{"compound": "Bi2Si2O7", "space_group": "P-3", "method": "PBE", "formation energy [eV per atom]": -1.9}
{"compound": "CsPS3", "space_group": "C222_1, No. 20", "method": "r2SCAN+rVV10", "total magnetic moment per atom [μB per atom]": 0.0}
{"compound": "iron tetrachloride", "space_group": "P2/m, No. 10", "method": "r2SCAN+rVV10", "volume [Å³/atom]": 23}
{"compound": "Tb2Au2Sn", "space_group": "P4/mbm", "method": "PBE", "volume [Å³/atom]": 24}
{"compound": "ThOs2SiC", "space_group": "Cmcm, No. 63", "method": "r²SCAN", "ρ [g/cm^3]": 13.59, "energy above the convex hull of competing phases [meV/atom]": -52, "cohesive energy per atom [eV per atom]": 7.48, "density of states at the Fermi level [per eV per atom]": 0.34}
{"compound": "Ti2Ni3Sn2", "space_group": "R3m, No. 160", "method": "r²SCAN", "total magnetic moment per atom [μB per atom]": 0.0}
{"compound": "NpNiB4", "space_group": "Pbam", "method": "PBEsol", "remark": "the magnetic order is undecided", "largest site-resolved magnetic moment [μ_B]": 2.44, "volume magnetization μ0M [T]": 0.59, "Fermi-level spin polarization magnitude [%]": 20}
{"compound": "aluminum antimonate", "space_group": "P2_1/c, No. 14", "method": "PBE", "volume [Å³/atom]": 11}
{"compound": "KGe3AsSe5", "space_group": "P1, No. 1", "method": "r²SCAN", "volume [Å³/atom]": 28}
{"compound": "RbFeSe2", "space_group": "I-42d, No. 122", "method": "r2SCAN+rVV10", "calculated smallest direct band-gap energy Eg,dir [eV]": 1.20}
{"compound": "Fe2CoNi", "space_group": "Pm-3m, No. 221", "method": "r²SCAN", "formation energy [eV per atom]": -0.1}
{"compound": "HoPd4Au3", "space_group": "Pmmm, No. 47", "method": "vdW-DF3-opt2", "formation energy [eV per atom]": -0.5}
{"compound": "KPaOF4", "space_group": "C2/m, No. 12", "method": "the learned potential PET-MAD, at its own relaxed structure and not DFT's", "mean atomic volume of the MLFF-optimized structure [Å³/atom]": 17.37, "E_f (MLIP energies, MLIP-relaxed geometries) [eV per atom]": -3.844, "formation energy with respect to competing phases, with relaxations and energies from the same ML interatomic potential [meV/atom]": 10}
{"compound": "I", "space_group": "C2/m", "method": "r2SCAN+D3", "formation energy [eV per atom]": 0.0}
{"compound": "La3CBr5", "space_group": "C2/c, No. 15", "method": "r2SCAN+rVV10", "total magnetic moment per atom [μB per atom]": 0.0}
{"compound": "MnFeCo", "space_group": "Pnma, No. 62", "method": "PBE", "total magnetic moment per atom [μB per atom]": 2.2}